{"formula": "Ag₃Zn₃CdSn", "sg": "#25", "case": "(100) biaxial strain, ε = +0.8%", "xc": "r2SCAN", "remark": "doubtful: the k-mesh, or the interpolation on it, may be too coarse", "density of states within about 0.2 eV of the Fermi energy [states/eV per atom]": 0.274}
{"formula": "Re₂Pb", "sg": "#139", "xc": "PBEsol", "density of states within about 0.2 eV of the Fermi energy [states/eV per atom]": 0.692, "average v_F [10⁵ m/s]": 4.535}
{"formula": "FeBi2Se4", "case": "sheet, +3% biaxial strain in its plane", "xc": "MS2", "density of states within about 0.2 eV of the Fermi energy [states/eV per atom]": 0.440, "spin polarization around the Fermi energy [%]": -73.95, "largest local magnetic moment (spin contribution) [Bohr magnetons]": 3.287}
{"formula": "La₃AlB", "sg": "#221", "xc": "LDA+SOC", "density of states within about 0.2 eV of the Fermi energy [states/eV per atom]": 1.042}